adlayer of (CH<sub>3</sub>)<sub>3</sub>CN on the Si-terminated (10-12) surface of TaSi<sub>2</sub>, 1.53 nm² cell by optB88-vdW//rev-vdW-DF2 (remark: not checked against measurements; the surface itself rearranges; may be far too high, as forms that rebuild the surface were set aside) => adlayer formation energy per adsorbate at 4.6 nm⁻², from CH<sub>4</sub>(g), NH<sub>3</sub>(g) and H<sub>2</sub>(g) 2.66 eV
Zn_Ti in a-TiN, mean over sites by RPBE on r²SCAN geometries (remark: not checked against measurements; a learned potential made the glass; some hops differ from the host atom's; sites were chosen for an easy hop of the host's atom) => solute–vacancy binding energy for an adjacent Ti vacancy (positive = attraction) 0.13 eV
H-transfer step from adsorbed NHNH to the Rh(211) surface, NHNH* → NHN* + H* by harmonic transition-state theory on optB88-vdW//rev-vdW-DF2 (remark: the same calculation in rev-vdW-DF2 missed its lab check on barriers) => log10(k<sub>1</sub>/s⁻¹), forward step, T = 200 °C 4.2, log10(k<sub>1</sub>/s⁻¹), forward step, T = 300 °C 5.9, log10(k<sub>1</sub>/s⁻¹), forward step, T = 400 °C 7.1, log10 k<sub>b</sub> (s⁻¹ per site, unit coverages) at 300 °C 1.9, log₁₀ of the surface reaction probability per collision from the gas phase at 300 °C 0.0
a 5-atom Pd cluster on Si(111), with one CH3 on each top Si atom, lowest heaped or upright form by r²SCAN+rVV10 (remark: may include a change of the surface itself) => shortest Pd-Pd internuclear distance in the cluster 2.51 angstrom, nearest-neighbor distance to a surface H atom 1.92 angstrom, q<sub>B</sub>(cluster) -0.43 e, cluster net spin magnetic moment from Hirshfeld analysis 1.8 Bohr magnetons, adhesion energy relative to the free cluster frozen in its supported geometry (positive = bound) 2.40 eV
PtSi in Pnma, antisite mixing between the sublattices, long-range order parameter 0.76, where 1 is ordered and 0 random by PBEsol (remark: the perfect host distorts too; the lattice partly rebuilt itself on relaxing; a cell changed shape, which a film might not allow) => electronic density of states at the Fermi energy, N(E<sub>F</sub>) 0.27 states/(eV atom), ΔE per atom with respect to the ideal crystal 0.165 eV/atom
the gas-phase dissociation HfF4(PMe3) → HfF3(PMe3) + F by B2GP-PLYP-D3(BJ)//ωB97X-D3(BJ) (remark: not checked against measurements) => bond dissociation energy at 0 K 6.99 eV
amorphous InGaZnO4 of low density (4.75 g/cm³), O atom (bonded to 1 In and 3 Zn at 1.92 to 2.27 Å), defect-free, quenched sample 4 by HSE06 on r²SCAN geometries (remark: such values missed their lab check; a learned potential made the glass) => oxygen-17 quadrupolar coupling C_Q 0.60 MHz
gas-phase dissociative electron attachment e⁻ + TiCp(NMe2) → Ti(NMe2)⁻ + Cp by B2GP-PLYP-D3(BJ)//ωB97X-D3(BJ) (remark: not checked against measurements) => thermochemical threshold E<sub>th</sub>(0 K) 3.77 eV
Y<sub>2</sub>Si<sub>2</sub>O<sub>7</sub> in the amorphous state, reaction Si-O + H2O → Si-OH + H-O of one molecule with one Si-O bond, at one 1.57 Å bond picked for a low transition state, with the attacked Si bonded to 4 O, and the leaving O to 1 Si and 1 Y at an angle of 139° to the bond by PBE0-D3(BJ) on r²SCAN+rVV10 geometries (remark: a learned potential made the glass; the highest of 2 saddles; the attacked bond doesn't fully break; a higher saddle may lie on the way) => theoretical HOMO–LUMO gap of the transition-state cell at Γ 6.71 eV
polar orthorhombic (Pca21) HfO2 with Ta on 3.12% of the cation sites and N on 1.56% of the anion sites, stress-free, one quasi-random Hf31TaO63N cell, lowest unconstrained path found for polarization reversal in 32 formula units by HSE06 on r²SCAN+rVV10 geometries => theoretical band gap (at the transition state) 5.16 eV
WSi<sub>2</sub> in I4/mmm, vacancy-assisted Cu migration, on W's site, paired with a vacancy of W by PBEsol on r²SCAN geometries (remark: not checked against measurements; an upper bound; activation energies built on it missed their lab check) => barrier to migration parallel to the (001) plane 6.89 eV, upper bound on the 3D migration barrier 7.39 eV, highest transition-state energy among the impurity hops, referenced to the ground-state impurity–vacancy complex 2.33 eV
decomposition of adsorbed CH<sub>3</sub>NCO to adsorbed CH<sub>3</sub>N and adsorbed CO on the Ru(10-11) surface by optB88-vdW//rev-vdW-DF2 (remark: the same calculation in rev-vdW-DF2 missed its lab check) => transition-state energy relative to the adsorbed reactant 0.43 eV, transition-state energy relative to the gas-phase reactant -1.72 eV